Calculated properties

Q: What does scalar-relativistic r²SCAN give for the Be–Bi pair (neutral atoms, isolated) (lowest-lying state found, taken as positive with the positive pole at Bi)?
A: The dipole at 1.6 Å internuclear separation is -1.32 D, the dipole at 1.8 Å internuclear separation is -1.85 D, the dipole at 2 Å internuclear separation is -2.07 D and the dipole at 2.2 Å internuclear separation is 0.87 D.

Q: What does PBE0-D3(BJ) give for gaseous BCl2(NMe2)?
A: The dipole moment is 3.11 D, the orbital energy of the HOMO is -7.56 eV, the theoretical HOMO-LUMO separation is 7.26 eV, the ZPE is 237.5 kJ/mol, the S°_298 is 354 J/(mol K) and the harmonic frequency of the strongest IR band is 955 cm-1.